Simulation summary

1. RhCl(CO)$_2$* -> Rh(CO)$_2$* + Cl* on RhSi(011) with the MnP structure, Si-terminated, in the b < a < c setting: harmonic transition-state theory on optB88-vdW//rev-vdW-DF2 (remark: the same calculation in rev-vdW-DF2 missed its lab check on barriers; it probably has a faster way to split) log10 of the forward rate constant in s⁻¹ (200 °C) 12.0, log10 of the forward rate constant in s⁻¹ (300 °C) 12.2, log10 of the forward rate constant in s⁻¹ (400 °C) 12.3, log10 of the backward rate constant in s⁻¹ (300 °C, per site at unit coverages) 5.0, log10 of the reaction probability per collision from the gas (300 °C) 0.0
2. dissociation of adsorbed CH$_2$NH$_2$ into adsorbed CHNH$_2$ and H on Ni(111): harmonic transition-state theory on RPBE//rev-vdW-DF2 log10 of the forward rate constant in s⁻¹ (200 °C) 6.3, log10 of the forward rate constant in s⁻¹ (300 °C) 7.5, log10 of the forward rate constant in s⁻¹ (400 °C) 8.3, log10 of the backward rate constant in s⁻¹ (300 °C, per site at unit coverages) 7.9